Calculated properties

The reaction Si-N + H2 → Si-H + H-N of one molecule with one Si-N bond in non-crystalline Si2N2O (one representative scissile bond of 1.75 Å making angles of 119° and 132° at N, first shells: 1 O and 3 N around the attacked Si, 3 Si around the leaving N) was studied in transition-state theory on r2SCAN+rVV10 (remark: not checked against measurements; a learned potential made the glass; other bonds change too; may be several orders of magnitude too high; the highest of 2 saddles; no tunnelling or back reaction), where its log10 of the rate constant in s⁻¹ (once the molecule is beside the bond, 25 °C) equals -29.1 and its log10 of the rate per bond in s⁻¹ (in equilibrium with the gas at 1 bar, 25 °C) equals -44.2.